Calculated properties

monoclinic As4Ga2In3Sb(010) slab (Cm, #8), film 6.4 angstroms in thickness; LDA (remark: doubtful: it includes the strain energy of another functional's geometry); E_surf: 0.7 J/m2
monoclinic CuNiZr2(100) slab (P21/m, #11), film 9.9 angstroms in thickness; vdW-DF3-opt2; work function: 4.1 eV